First-principles data

r²SCAN+rVV10 gives the (1 0 1) surface of BaSrSb₃ (space group #52) a surface energy of 0.5 J/m2.
DFT-r2SCAN gives the (02-21) surface of Dy3Mn2Co7 (space group R-3m) a surface energy of 1.8 J/m2.
r²SCAN+rVV10 predicts that the (1 1 2̄) surface of AgCd₂InS₄ (space group #8) has a surface energy of 0.6 J/m2.
DFT-r2SCAN predicts that the (100) surface of Nb6AlSb (space group Pm-3) has a surface energy of 2.1 J/m2.
DFT-r2SCAN gives the (112) surface of HoNiGa4 (space group Cmcm) (no spin) a surface energy of 1.1 J/m2.
DFT-r2SCAN gives the (1 0 0) surface of Ba₄Ag₄Si₂Te₉ (space group #55) a surface energy of 0.3 J/m2.
DFT-r2SCAN gives the (1 1 1) surface of SrLa₃MgAlO₈ (space group #38) a surface energy of 1.2 J/m2.
DFT-r2SCAN gives the (1 0 1) surface of Ag₂BeSnTe₄ (space group #82) a surface energy of 0.3 J/m2.